First-principles data

Task: estimate the rMS-RPBEl result for P2TeSeS (space group C2/m, monoclinic).
Answer: directional harmonic mean hole mass ⟨1/mh*⟩⁻¹ 0.427 mₑ

Q: What does rev-vdW-DF2 give for W2S3Se (space group Cm, monoclinic) (-1.2% biaxial strain in the (100) plane)?
A: The directional harmonic mean hole mass ⟨1/mh*⟩⁻¹ is 0.815 mₑ, the E_strain is 4.801 meV/atom and the half-trace of the in-plane stress tensor (compression negative) is -3.378 GPa.

Task: estimate the r²SCAN+D3(BJ) result for C4H2N4S4 (space group C2/c) (at 6 GPa) (remark: doubtful).
Answer: directional harmonic mean hole mass ⟨1/mh*⟩⁻¹ 2.129 mₑ

Task: estimate the GGA-PBEsol result for Li2Ba2AsBi (space group P-6m2, hexagonal).
Answer: directional harmonic mean hole mass ⟨1/mh*⟩⁻¹ 0.225 mₑ, VRH shear modulus G 24.99 GPa, Young's modulus (Voigt–Reuss–Hill average) 60.19 GPa, elastic constant C11 72.09 GPa and elastic constant C12 16.36 GPa

Task: estimate the GGA-PBEsol result for NaHgSe (space group C2/m, monoclinic) (+1% uniaxial strain along [001]).
Answer: directional harmonic mean hole mass ⟨1/mh*⟩⁻¹ 0.480 mₑ, E_strain 0.062 meV/atom and longitudinal stress in uniaxial tension (+) or compression (−) 0.129 GPa

Q: What does AM05 give for Au2GaAsSe4 (space group I-4, tetragonal) (remark: doubtful: the gap is so narrow that the bands may be inverted)?
A: The directional harmonic mean hole mass ⟨1/mh*⟩⁻¹ is 0.492 mₑ.

Q: What does GGA-PBEsol give for Be2Zn3Te5 (space group R3m, rhombohedral)?
A: The directional harmonic mean hole mass ⟨1/mh*⟩⁻¹ is 0.255 mₑ.

Task: estimate the rev-vdW-DF2 result for InGaSSe (space group P63mc, hexagonal).
Answer: directional harmonic mean hole mass ⟨1/mh*⟩⁻¹ 0.259 mₑ

Q: What does r²SCAN give for Zn6SSe2Te3 (space group Aem2)?
A: The directional harmonic mean hole mass ⟨1/mh*⟩⁻¹ is 0.264 mₑ and the energy difference ΔE with respect to the Pmm2 ordered configuration is -0.997 meV/atom.

Q: What does HSE06 give for Hg3Zn2STe4 (space group R3m) (remark: doubtful: the gap is so narrow that the bands may be inverted)?
A: The directional harmonic mean hole mass ⟨1/mh*⟩⁻¹ is 0.093 mₑ.

Q: What does LDA give for MgMn2Cl6 (space group C2/m, monoclinic) (remark: not the ground state; doubtful)?
A: The directional harmonic mean hole mass ⟨1/mh*⟩⁻¹ is 2.756 mₑ.

Task: estimate the BEEF-vdW result for Ba3PbS4 (space group P4/mmm, tetragonal).
Answer: directional harmonic mean hole mass ⟨1/mh*⟩⁻¹ 0.375 mₑ

Q: What does r²SCAN give for Pb6Mg2TeSSe6 (space group I4mm, tetragonal)?
A: The directional harmonic mean hole mass ⟨1/mh*⟩⁻¹ is 0.119 mₑ.

Task: estimate the rev-vdW-DF2 result for C2I4O2Pt2 (space group C2/c) (remark: doubtful).
Answer: directional harmonic mean hole mass ⟨1/mh*⟩⁻¹ 1.925 mₑ

Q: What does AM05 give for SrMgO4 (space group C2, monoclinic) (+0.5% biaxial strain in the (100) plane)?
A: The directional harmonic mean hole mass ⟨1/mh*⟩⁻¹ is 1.905 mₑ.

As measured, unstrained SiC (4H, P63mc) has a hole mass of 1 m_e (density-of-states).
Q: What does r²SCAN give for 15R-silicon carbide (+0.8% uniaxial strain along [1-100])?
A: The directional harmonic mean hole mass ⟨1/mh*⟩⁻¹ is 0.594 mₑ, the E_strain is 1.002 meV/atom and the longitudinal stress in uniaxial tension (+) or compression (−) is 3.965 GPa.

Task: estimate the LMBJ result for Cu2MgSiSSe3 (space group Cm, monoclinic).
Answer: directional harmonic mean hole mass ⟨1/mh*⟩⁻¹ 0.732 mₑ

Task: estimate the rVV10 result for C2H8NO2P (space group P21/c, monoclinic).
Answer: directional harmonic mean hole mass ⟨1/mh*⟩⁻¹ 2.016 mₑ

Q: What does r²SCAN give for Sr3As2O8 (space group R-3m)?
A: The directional harmonic mean hole mass ⟨1/mh*⟩⁻¹ is 2.219 mₑ.

Task: estimate the LDA result for C5H8Te3 (space group C2/c, monoclinic) (at 4 GPa).
Answer: directional harmonic mean hole mass ⟨1/mh*⟩⁻¹ 0.555 mₑ

Q: What does r²SCAN+D3(BJ) give for Sb8Se5STe6 (space group Cm) (-1.5% uniaxial strain along [100])?
A: The directional harmonic mean hole mass ⟨1/mh*⟩⁻¹ is 0.339 mₑ, the E_strain is 0.644 meV/atom and the longitudinal stress in uniaxial tension (+) or compression (−) is -0.456 GPa.

Q: What does SCAN give for InScAl2N4 (space group I-4m2, tetragonal) (remark: doubtful)?
A: The directional harmonic mean hole mass ⟨1/mh*⟩⁻¹ is 0.581 mₑ.

Q: What does r²SCAN give for Ga5AlP2As4 (space group Pmm2, orthorhombic) (+5.4% shear strain between [010] and [001])?
A: The directional harmonic mean hole mass ⟨1/mh*⟩⁻¹ is 0.194 mₑ, the E_strain is 12.64 meV/atom and the τ is 3.421 GPa.

Task: estimate the GGA-PBEsol result for CdZnSSe (space group R3m, rhombohedral) (+2.25% shear strain between [1-100] and [0001]).
Answer: directional harmonic mean hole mass ⟨1/mh*⟩⁻¹ 0.276 mₑ, E_strain 0.639 meV/atom and τ 0.392 GPa